Calculated properties

SevenNet-l3i5 (machine-learned potential) gives Al at the Ge position (Al_{Ge}) (site 2 of 9) in ordered Si0.75Ge2.25N4 (space group P1) (1 out of 9) a substitutional energy of -1.29 eV. MACE-MPA-0 (machine-learned potential) predicts that B at the C position (B_{C}) in Si2CGe (space group P3m1) (1 out of 9) (remark: doubtful: it relaxed to a cell whose proportions differ from the given one's by over 8%) has a substitutional energy of -0.36 eV.